First-principles data

rhombohedral elemental bismuth [R-3m], (11-20) surface plane, 11.4 Å thick film / r²SCAN+rVV10 (remark: doubtful: it includes the strain energy of another functional's geometry) / surface formation energy 0.53 J m-2; vs observed: Bi (phase not stated): mean surface energy 0.501 J/m² (509 to 518 K)
GaIn3S2Se2 [P3m1] / PBE+D3(BJ) / GH 15.89 GPa / modulus of elasticity (Hill average) 40.24 GPa / elastic tensor component C11 74.04 GPa / elastic tensor component C12 23.28 GPa